Computed values

1. Pt4Sc2YLa (P4/mmm): PBEsol (remark: doubtful) energy of mixing from YScPt2 and LaScPt2 in the P4/mmm structure 16.83 meV/atom